crystal, space group, method, remark, result
rhombohedral Pb₂CdSn₂S₅, R3m, hybrid DFT (HSE06), -, theoretical smallest direct gap 0.597 eV
Ti4Mn3Pd, P4/mmm, DFT (r2SCAN), doubtful, lattice constant a 4.304 Å; lattice parameter c 6.076 Å; ρ_calc 6.825 g/cm³; mean nearest-neighbour distance 2.611 Å; smallest first-neighbour distance of manganese 2.586 Å; longest Mn–neighbour distance in the first coordination sphere 2.684 Å